{"compound": "nonpolar orthorhombic Pbcn polymorph of HfO2 at an Al cation fraction of 12.5% and a compensating O-vacancy site fraction of 3.12%", "system": "-2% biaxial strain relative to the polar phase's (001) plane, lowest-energy orientation for this phase, one Hf28Al4O62 SQS cell", "method": "DFT (PBEsol)", "remark": "not checked against measurements; a more distorted form of the stress-free polar phase is lower", "energy relative to the polar Pca21 film [meV per formula unit]": -20.0}
{"compound": "Ti-doped antipolar orthorhombic Pbca HfO2 with 12.5% of the cation sites occupied by Ti", "system": "-2% biaxial strain relative to the polar phase's (111) plane, lowest-energy orientation for this phase, one Hf28Ti4O64 SQS cell", "method": "DFT (r2SCAN)", "remark": "not checked against measurements", "energy relative to the polar Pca21 film [meV per formula unit]": -19.1}
{"compound": "non-polar orthorhombic (Pbcn) HfO2 with uncompensated vacancies on 3.12% of the O sites", "system": "constrained to polar-phase (111) (ε_biaxial = +2%), own most stable orientation, Hf32O62 per cell", "method": "DFT (PBEsol)", "remark": "not checked against measurements", "energy relative to the polar Pca21 film [meV per formula unit]": 68.5}
{"compound": "tetragonal (P42/nmc) HfO2 with Sn on 6.25% of the cation sites", "system": "clamped to the polar phase's (111) plane at 0% biaxial strain, in its own lowest orientation, one quasi-random Hf30Sn2O64 cell", "method": "HSE06 on r2SCAN+rVV10 geometries", "remark": "the same calculation in r2SCAN+rVV10 missed its lab check", "energy relative to the polar Pca21 film [meV per formula unit]": 63.7}
{"compound": "monoclinic (P21/c) Hf0.5Zr0.5O2 with Er on 6.25% of the cation sites and compensating vacancies on 1.56% of the O sites", "system": "clamped to the polar phase's (111) plane at 0% biaxial strain, in its own lowest orientation, one quasi-random Hf15Zr15Er2O63 cell", "method": "DFT (r2SCAN)", "remark": "not checked against measurements; the monoclinic phase is strongly distorted", "energy relative to the polar Pca21 film [meV per formula unit]": 26.7}
{"compound": "P42/nmc tetragonal ZrO2, La on 12.5% of cation sites, compensating O vacancies on 3.12% of O sites", "system": "0% biaxial strain relative to the polar phase's (001) plane, lowest-energy orientation for this phase, one Zr28La4O62 SQS cell", "method": "r2SCAN+rVV10", "remark": "this method missed its lab check; the polar phase is strongly distorted", "energy relative to the polar Pca21 film [meV per formula unit]": -27.7}
{"compound": "tetragonal (P42/nmc) Hf0.5Zr0.5O2 with Y on 12.5% of the cation sites and compensating vacancies on 3.12% of the O sites", "system": "clamped to the polar phase's (001) plane at 0% biaxial strain, in its own lowest orientation, one quasi-random Hf14Zr14Y4O62 cell", "method": "DFT (PBEsol)", "remark": "the same calculation in r2SCAN+rVV10 missed its lab check; the tetragonal cell is distorted, and is tetragonal only on average", "energy relative to the polar Pca21 film [meV per formula unit]": 5.1}
{"compound": "m-phase ZrO2 (P21/c), uncompensated V_O site fraction 1.56%", "system": "constrained to polar-phase (111) (ε_biaxial = 0%), own most stable orientation, Zr32O63 per cell", "method": "DFT (PBEsol)", "remark": "not checked against measurements; the monoclinic phase is strongly distorted", "energy relative to the polar Pca21 film [meV per formula unit]": 41.1}
{"compound": "In-doped monoclinic ZrO2 (P21/c) with In on 6.25% of cation sites and charge-compensating vacancies on 1.56% of O sites", "system": "+2% biaxial strain relative to the polar phase's (001) plane, lowest-energy orientation for this phase, one Zr30In2O63 SQS cell", "method": "DFT (LDA)", "remark": "not checked against measurements", "energy relative to the polar Pca21 film [meV per formula unit]": -67.8}
{"compound": "tetragonal (P42/nmc) HfO2 co-doped with 6.25 at.% Y and 6.25 at.% Nb (cation basis)", "system": "0% biaxial strain relative to the polar phase's (001) plane, lowest-energy orientation for this phase, one Hf28Y2Nb2O64 SQS cell", "method": "DFT (LDA)", "remark": "the same calculation in r2SCAN+rVV10 missed its lab check", "energy relative to the polar Pca21 film [meV per formula unit]": 52.9}
{"compound": "La-doped monoclinic Hf0.5Zr0.5O2 (P21/c) with La on 12.5% of cation sites and charge-compensating vacancies on 3.12% of O sites", "system": "0% biaxial strain relative to the polar phase's (001) plane, lowest-energy orientation for this phase, one Hf14Zr14La4O62 SQS cell", "method": "HSE06 on r2SCAN+rVV10 geometries", "remark": "not checked against measurements", "energy relative to the polar Pca21 film [meV per formula unit]": -15.2}
{"compound": "P21/c ZrO2", "system": "coherent with the (011) plane of the polar phase at +3% biaxial strain, in its own most stable orientation", "method": "DFT (LDA)", "remark": "not checked against measurements", "energy relative to the polar Pca21 film [meV per formula unit]": -29.6}